DFT results

Q: What does GGA-PBE give for the (001) ZrTa2C3 surface [Immm] (slab thickness = 4.8 Å)?
A: The average distance from each atom to its closest neighbor is 2.216 angstrom, the distance between the top and bottom atomic planes of the slab is 3.330 angstrom and the minimum atomic pair distance r_min is 2.149 angstrom.

Task: estimate the GGA-PBE result for the (110) B2 NiMn surface (slab thickness = 4.1 Å).
Answer: average distance from each atom to its closest neighbor 2.447 angstrom, distance between the top and bottom atomic planes of the slab 2.195 angstrom and minimum atomic pair distance r_min 2.447 angstrom